Calculated properties

- amorphous In-Ga-Zn-O (In:Ga:Zn = 1:4:1), O atom (bonded to 3 Ga; 3.18 Å from the defect) at interstitial H (charge +1; as a hydroxyl; nearest metals Ga at 2.5 Å, Ga at 2.5 Å, Ga at 2.7 Å, Ga at 2.7 Å and Ga at 2.8 Å): r2SCAN (remark: such values missed their lab check; a learned potential made the glass) ¹⁷O quadrupole coupling constant (C_Q) 5.81 MHz, EFG asymmetry parameter η 0.74
- (101)-oriented TiO2/ZrO2 superlattice in the rutile structure, 2 and 1 cation planes in turn, stress-free, space group P21/c, the ideal rutile cell's axes: PBEsol (remark: the same calculation in r2SCAN+rVV10 missed its lab check; the rutile cell can't hold a distortion that may lower it; undoped rutile TiO2 comes out much too soft) frequency of the soft mode polarized along a 169 cm-1, ω_soft (E ∥ b) 58 cm-1, frequency of the soft mode polarized along c 72 cm-1, a-axis soft-mode contribution normalized to the a-axis ionic dielectric constant 0.30, Δε_soft/ε_ion along b 0.40, Δε_soft/ε_ion along c 0.37
- amorphous InGaZnO4 cooled from the melt at 270 K/ps, O atom (bonded to 2 In and 1 Ga; 3.19 Å from the defect) at an O vacancy (charge 0; the missing O was bonded to 2 In and 1 Ga; nearest metals In at 1.7 Å, In at 2.1 Å, Ga at 2.4 Å, Ga at 3.1 Å and Ga at 3.4 Å): r2SCAN (remark: not checked against measurements; a learned potential made the glass; the structure isn't a minimum in HSE06; with the core hole its sign may differ) initial-state chemical shift of the O 1s binding energy from its mean in the defect-free film -0.26 eV, O 1s binding energy shift without final-state effects, relative to the same atom in the absence of the defect -0.04 eV
- CoCl2(10-14), reaction Co* + 2 Cl* + 2 HI(g) → Co vacancy + CoI2(g) + 2 HCl(g) at a top Co atom (originally bonded to 5 Cl), 1.49 nm² cell: ωB97M-V//r²SCAN+rVV10 (remark: r2SCAN+rVV10 missed its lab check on which materials etch) overall reaction energy per atom removed 2.79 eV
- clean Si(001)-2×1, with one Sn atom in the nearest like top site that isn't bonded to the site, reaction PH3(g) → PH2* + H* (dissociative adsorption) at the two atoms of one dimer (bare Si and bare Si), 2.36 nm² cell: rev-vdW-DF2//r²SCAN+rVV10 (remark: not checked against measurements; the adsorbed state is at another site) reactant adsorption energy (negative if bound) -1.24 eV
- Ru(acetylacetonate)2 adsorbate on the Ru(0001) slab, acac: acetylacetonate: rev-vdW-DF2 shortest Ru_ads–Ru_surf distance 2.51 angstrom, minimum bond length from adsorbed-species carbon to surface ruthenium 2.19 angstrom, minimum bond length from adsorbed-species oxygen to surface ruthenium 2.07 angstrom, longest C-C bond length in the adsorbate 1.52 angstrom, r_max(Ru–O), adsorbate-internal bonds 2.08 angstrom, r_max(C–O), adsorbate-internal bonds 1.43 angstrom
- gas-phase reaction Hf(NMe2)3(hfac) → Hf(NMe2)3 + hfac, hfac: hexafluoroacetylacetonato: PBE0-D3(BJ) (remark: not checked against measurements) bond dissociation enthalpy at 298 K 536.7 kJ/mol, reaction entropy at 298 K and 1 bar 231 J/(mol K)
- polar orthorhombic (Pca21) ZrO2 with Er on 6.25% of the cation sites and compensating vacancies on 1.56% of the O sites, (111) film at +2% biaxial strain, one quasi-random Zr30Er2O63 cell, single domain, axis 1 the long one and 3 along the polarization as counted from fluorite: LDA (remark: not checked against measurements) stiffness tensor element c11 328 GPa, stiffness tensor element c22 373 GPa, stiffness tensor element c33 370 GPa, stiffness tensor element c23 122 GPa, stiffness tensor element c13 104 GPa, stiffness tensor element c12 129 GPa
- amorphous In-Ga-Zn-O (In:Ga:Zn = 2:1:1), O atom (bonded to 3 In and 1 Ga; to 2 In and 1 Ga without the defect; 3.02 Å from the defect) at interstitial H (charge -1; as a hydroxyl; nearest metals In at 2.8 Å, In at 2.8 Å, In at 2.9 Å, In at 3.0 Å and In at 3.1 Å): r2SCAN (remark: not checked against measurements; a learned potential made the glass; it may ionize in a larger cell; metals trap two of the electrons, and in HSE06 such forms are almost never as stable as charge +1; includes a lasting rearrangement of the glass; without the cell's charged background, about 0.2 eV higher per unit of positive charge; with the core hole its sign may differ) initial-state chemical shift of the O 1s binding energy from its mean in the defect-free film 0.28 eV, O 1s binding energy shift without final-state effects, relative to the same atom in the absence of the defect 0.27 eV
- ZnO (bulk) (P63mc), etch reaction ZnO(s) + 2 CH3COOH(g) → Zn(CH3COO)2(g) + H2O(g): r²SCAN+rVV10 overall reaction energy per atom removed 0.89 eV
- dissociation of Ir(cyclo[C(CH2)CHCHCHCH])(CHD)* into Ir(CHD)* and cyclo[C(CH2)CHCHCHCH]* on the Ir(111) surface, chd: 1,3-cyclohexadiene: RPBE//rev-vdW-DF2 transition-state energy relative to the adsorbed reactant 0.28 eV
- clean TiN(100), reaction [C4H9O3P]H* + RuCp2 → [C4H9O3P]Ru(C5H5)* + CpH (RuCp2 = bis(cyclopentadienyl)ruthenium) at a full inhibitor layer of butylphosphonic acid (bound by BuPO3H2 → PC4H10O3* + ½ H2; 5.6 per nm²), 1.78 nm² cell, gas at 10 Pa: transition-state theory on rev-vdW-DF2//r²SCAN+rVV10 (remark: not checked against measurements; from a constrained structure, not a true saddle; with estimated vibrations) log10 of the probability of reaction per gas-surface collision at 250 °C -88.3
- hexagonal Al3Y (P6_3/mmc, #194), single Al self-diffusion hop by the vacancy mechanism, 2.78 Å jump with fractional vector 0.14, -0.14, 0.5: RPBE + a wind-force scattering model (remark: the same calculation in r2SCAN missed its lab check; its sign is often wrong in transition metals) electron-wind coefficient K = Z*_wind ρ for current along the jump (negative for a push along the electron flow) -199 uOhm cm
- gas-phase reaction GaMe2Et → GaMe2 + Et: a collision-limit estimate on CCSD(T)//PBE0-D3(BJ) (remark: not checked against measurements) log10(k∞,max/s⁻¹) at 200 °C -14.0, log10(k∞,max/s⁻¹) at 300 °C -8.2, log10(k∞,max/s⁻¹) at 400 °C -4.1
- gas-phase dissociation GeH3(SiMe3) → GeH3 + SiMe3: ωB97M-V//ωB97X-D3(BJ) (remark: not checked against measurements) bond dissociation energy at 0 K 3.27 eV
- the gas-phase dissociation CH2(SiH3)2 → SiH3CHSiH3 + H, parent molecule: 1,3-disilapropane: PBE0-D3(BJ)//ωB97X-D3(BJ) (remark: not checked against measurements) bond dissociation energy at 0 K 4.06 eV
- clean Al(111) surface, C atom (in CO; bonded to O, and to Al of the surface) of the adsorbed product of the step Mo(CO)6 → Mo(CO)5* + CO*, coverage 0.91 per nm²: PBEsol ΔSCF on r²SCAN+rVV10 geometries (remark: not checked against measurements; the product may have lower forms) C 1s core-level shift (work function of the adsorbate-free surface added) with respect to C bound to O and Mo in gaseous molybdenum hexacarbonyl -3.45 eV
- amorphous In-Ga-Zn-O (In:Ga:Zn = 2:1:2), Zn atom (bonded to 4 O; 3.72 Å from the defect) at an O vacancy holding two H (charge 0; as two H on metals; the missing O was bonded to 2 In and 2 Zn; nearest metals In at 2.2 Å, In at 2.2 Å, Zn at 2.6 Å, Zn at 3.1 Å and In at 3.7 Å): HSE06 on r²SCAN geometries (remark: such values missed their lab check; a learned potential made the glass) ⁶⁷Zn quadrupolar coupling constant C_Q 34.7 MHz
- Pbcn HfO2 (111) slab in vacuum (5 cation layers), indexed on a 4.9 × 5.7 × 5.2 Å cell, at +1.5% biaxial strain, bare: r²SCAN+rVV10 (remark: not checked against measurements) surface energy per unit area (mean of both faces, relative to the equally strained crystal) 1.7 J m⁻², E − E_bulk(monoclinic P21/c, unstrained) 662.8 meV per cation, E_bulk(parent crystal, same strain) − E_bulk(monoclinic P21/c, unstrained) 138.0 meV per cation, magnitude of the vacuum potential step across the slab 0.00 eV
- α-cristobalite SiO2(101) terminated by 4.9 non-geminal single silanol groups per nm², reaction O-Hf(C5H5)(NMe2)2* + NH2 → O-Hf(C5H5)(NMe2)(NMeCH2)* + NH3 (hydrogen abstraction by a radical; following O-H* + HfCp(NMe2)3 → O-Hf(C5H5)(NMe2)2* + HNMe2; the grafted Hf is bonded to one O of the surface), 1.63 nm² cell: transition-state theory on RPBE//r²SCAN+rVV10 (remark: not checked against measurements; depends on whether the radical takes a hydrogen bond) log10 of the number of barrier crossings per second per free site from the gas at 1 Torr, 100 °C 3.1, log10 of the number of barrier crossings per second per free site from the gas at 1 Torr, 200 °C 3.1, log10 of the number of barrier crossings per second per free site from the gas at 1 Torr, 300 °C 3.1, log10 of the number of barrier crossings per second per free site from the gas at 1 Torr, 400 °C 3.2
- Ni(acac)2 adsorbed on Al/Ni-terminated NiAl(110) precovered with 21.9 Ni per nm², 1.64 nm² cell, acac: acetylacetonate: optB88-vdW//rev-vdW-DF2 (remark: the same calculation in rev-vdW-DF2 missed its lab check on clean surfaces; the program warned about an electronic state) binding energy to the surface (negative if bound) -3.28 eV
- one HF molecule on free-standing monolayer h-BN with a ten-atom hole (two fused rings) whose 8 rim atoms each carry one H, the relaxed defect's two sides differ, and one is called the upper, in its physisorption well on the upper side: HSE06-D3(BJ) on r²SCAN+rVV10 geometries computed E_LUMO − E_HOMO at Γ (94 sheet atoms per periodic cell) 5.43 eV
- Si (elemental silicon), substitutional nitrogen atom (N_{Si}), charge -1, N relaxed off the site: r2SCAN off-center displacement of N 0.79 angstrom
- amorphous Al2O3 film surface with an areal OH density of 7.2/nm², reaction BCl3 → BCl2* + Cl*, 1.11 nm² cell: r²SCAN+rVV10 (remark: this method missed its lab check on barriers; includes a surface proton's move; one patch of a glass that a learned potential made; other bonds change too; the slab has a lower form) activation barrier from the adsorbed state 0.40 eV